Simulation summary

r2SCAN run on non-crystalline InGaZnO4 formed by cooling at 3 kelvin per picosecond, In atom (neighbours O at 2.06, 2.07, 2.17, 2.21 and 2.49 Å; nearest metal Zn at 3.09 Å; 2.6 Å from the defect) at an O vacancy (charge +1; the missing O was bonded to 2 In, 1 Ga and 1 Zn; nearest metals Ga at 1.5 Å, Zn at 2.0 Å, In at 2.1 Å, In at 2.6 Å and Zn at 3.3 Å) (remark: not checked against measurements; a learned potential made the glass; this method's Ga and In couplings were 30 to 70% too small in two measured radicals; the isotropic part lacks core polarization; this form is never the stable one in HSE06) finished: isotropic ¹¹⁵In HFCC = 78.6 MHz, smallest-magnitude principal value of the ¹¹⁵In hyperfine tensor = 75.1 MHz, middle eigenvalue of the In-115 hyperfine matrix (ordered by magnitude) = 76.1 MHz, principal hyperfine parameter Aii of ¹¹⁵In (largest in magnitude) = 84.5 MHz